First-principles data

An O atom (bonded to 1 In, 1 Ga and 1 Zn; 3.01 Å from the defect) at interstitial H (charge -1; as H on metal; nearest metals Ga at 1.7 Å, Zn at 1.7 Å, Ga at 3.0 Å, In at 3.3 Å and Ga at 3.4 Å) in glassy InGaZnO<sub>4</sub> was studied in HSE06 on r2SCAN geometries (remark: such values missed their lab check; a learned potential made the glass; the structure isn't a minimum in HSE06; usually not the lowest form at this charge), where its electric quadrupole coupling constant C_Q of the O-17 nucleus equals 5.17 MHz.